Simulation summary

Crystal	Symmetry	Theory	Magnetic moment [Bohr magnetons per atom]
chalcopyrite copper indium selenide	#122	HSE06	0.00
Pb2FeReO6	I4/mmm	r²SCAN+U	0.30
rock salt manganese monoxide	#225	r²SCAN+rVV10	0.00
Sr2Ir2SnC	Immm	r²SCAN	0.00
EuGd2Se4	#122	PBE	1.00
CsCuFeF6	#76	r²SCAN	0.00
LiMnSe2	I-42d	r²SCAN	1.00
Rb3AuSn4	#59	PBE	0.00
YFO	#161	r²SCAN	0.00
Lu2Se3	R-3c	optB86b-vdW	0.00
Zr2NiPd	#38	r²SCAN	0.00
Na2ZnCo2O5	#8	r²SCAN	0.00
Li5CuO3	#71	r²SCAN	0.00
SrBe2P2	I4/mmm	LAK	0.00
osmium diboride	#166	r²SCAN	0.00
SrLaRu4As4	#12	PBEsol	0.00